Calculated properties

With DFT-r2SCAN, we obtain for triiron silicide (Fe<sub>3</sub>Si) (No. 225) (at a temperature of 600 K) a Λ<sub>median</sub> of heat-carrying phonons of 3.1 nm, a median group velocity of heat-carrying phonons of 3.3 km/s and a median τ of heat-carrying phonons of 1.0 ps.
Calculations on Ba<sub>2</sub>Si<sub>5</sub>N<sub>8</sub> (No. 31) (at a temperature of 600 K) with DFT-r2SCAN yield a Λ<sub>median</sub> of heat-carrying phonons of 26 nm, a median group velocity of heat-carrying phonons of 3.4 km/s and a median τ of heat-carrying phonons of 9.5 ps.
Calculations on Rb<sub>2</sub>FeF<sub>5</sub> (No. 62) (at a temperature of 300 K) with r2SCAN+U yield a Λ<sub>median</sub> of heat-carrying phonons of 6.4 nm, a median group velocity of heat-carrying phonons of 1.9 km/s and a median τ of heat-carrying phonons of 3.0 ps.
Calculations on CsPt2Se3 (R-3m) (at 600 K) with r2SCAN+rVV10 yield a Λ<sub>median</sub> of heat-carrying phonons of 10 nm, a median group velocity of heat-carrying phonons of 1.5 km/s and a median τ of heat-carrying phonons of 6.8 ps.
Calculations on Na<sub>4</sub>CdP<sub>2</sub> (No. 166) (at a temperature of 300 K) with r2SCAN+rVV10 yield a Λ<sub>median</sub> of heat-carrying phonons of 18 nm, a median group velocity of heat-carrying phonons of 2.4 km/s and a median τ of heat-carrying phonons of 7.6 ps.
Calculations on SrAl2C2 (P-3m1) (at 600 K) with DFT-r2SCAN yield a Λ<sub>median</sub> of heat-carrying phonons of 25 nm, a median group velocity of heat-carrying phonons of 4.1 km/s and a median τ of heat-carrying phonons of 6.7 ps.
Calculations on vanadium(IV) carbonate (V(CO<sub>3</sub>)<sub>2</sub>) (No. 14) (at a temperature of 300 K) with r2SCAN+U yield a Λ<sub>median</sub> of heat-carrying phonons of 11 nm, a median group velocity of heat-carrying phonons of 3.2 km/s and a median τ of heat-carrying phonons of 3.2 ps.
With DFT-r2SCAN, we obtain for Gd<sub>2</sub>SiO<sub>4</sub>Te (No. 57) (at a temperature of 600 K) a Λ<sub>median</sub> of heat-carrying phonons of 5.4 nm, a median group velocity of heat-carrying phonons of 1.9 km/s and a median τ of heat-carrying phonons of 3.3 ps.
With r2SCAN+rVV10, we obtain for SrCaAuAs (No. 216) (at a temperature of 300 K) a Λ<sub>median</sub> of heat-carrying phonons of 5.4 nm, a median group velocity of heat-carrying phonons of 1.7 km/s and a median τ of heat-carrying phonons of 3.4 ps.
Calculations on BaGa2SiS6 (P1) (at 300 K) with DFT-r2SCAN yield a Λ<sub>median</sub> of heat-carrying phonons of 20 nm, a median group velocity of heat-carrying phonons of 2.1 km/s and a median τ of heat-carrying phonons of 8.2 ps.
With DFT-r2SCAN, we obtain for B<sub>6</sub>C (No. 166) (at a temperature of 300 K) a Λ<sub>median</sub> of heat-carrying phonons of 280 nm, a median group velocity of heat-carrying phonons of 8.5 km/s and a median τ of heat-carrying phonons of 29 ps.
Calculations on Mg<sub>6</sub>SnO<sub>8</sub> (No. 225) (at a temperature of 600 K) with DFT-r2SCAN yield a Λ<sub>median</sub> of heat-carrying phonons of 23 nm, a median group velocity of heat-carrying phonons of 4.6 km/s and a median τ of heat-carrying phonons of 3.5 ps.
Calculations on X2-lutetium oxyorthosilicate (No. 15) (at a temperature of 600 K) with DFT-r2SCAN yield a Λ<sub>median</sub> of heat-carrying phonons of 15 nm, a median group velocity of heat-carrying phonons of 2.5 km/s and a median τ of heat-carrying phonons of 5.1 ps.
Calculations on calcium ferrite-type strontium indate (at a temperature of 600 K) with DFT-r2SCAN yield a Λ<sub>median</sub> of heat-carrying phonons of 15 nm, a median group velocity of heat-carrying phonons of 2.9 km/s and a median τ of heat-carrying phonons of 4.4 ps.
Calculations on BaCrTeO<sub>6</sub> (No. 5) (at a temperature of 300 K) with DFT-r2SCAN yield a Λ<sub>median</sub> of heat-carrying phonons of 17 nm, a median group velocity of heat-carrying phonons of 2.8 km/s and a median τ of heat-carrying phonons of 7.0 ps.
Calculations on CoGaV<sub>3</sub>Se<sub>8</sub> (No. 160) (at a temperature of 300 K) with DFT-r2SCAN yield a Λ<sub>median</sub> of heat-carrying phonons of 85 nm, a median group velocity of heat-carrying phonons of 2.6 km/s and a median τ of heat-carrying phonons of 30 ps.